First-principles data

Compound; Space group; Method; Js [T]; Fermi-level spin polarization [%]
NaAgCrBr6; P312; r2SCAN+U+rVV10; 0.095; 99